{"formula": "In6Te4SeS", "sg": "Cm", "xc": "PBE+D3(BJ)", "formation enthalpy [eV/atom]": -0.34}
{"formula": "CuAl5", "case": "(001) slab, t_film ≈ 13 Å, surface ∥ parent {111}_cubic, outermost Al → Mg", "xc": "LDA", "average nearest-neighbor distance [Å]": 2.631, "thickness between the outermost atoms [Å]": 12.11, "minimum distance d_min from a substitution site to any atom in the rest of the slab [Å]": 2.879}
{"formula": "SbVO4", "sg": "#119", "xc": "PBEsol", "remark": "not the ground state", "magnetic moment [μB/atom]": 0.31}
{"formula": "InGaO3", "sg": "#8", "case": "Ga_In^{×} (6-fold site), 30-atom cell, chemical potentials of the pure elements", "xc": "r2SCAN", "E_form [eV]": -0.62}